Computed values

- α-BaB2O4: r²SCAN+rVV10 density 3.82 g/cm³, energy above competing phases 8 meV/atom, cohesive energy 6.67 eV/atom; vs measured: BaB2O4 (β, R3c): density = 3.85 g/cm³ (298 K)
- FeCoAs (space group P-62m): DFT (PBE) largest atomic moment 2.08 μB, magnetisation 0.69 T, size of the spin polarisation at Fermi level 65 %, lead of parallel spins over the best other order 30 meV per magnetic atom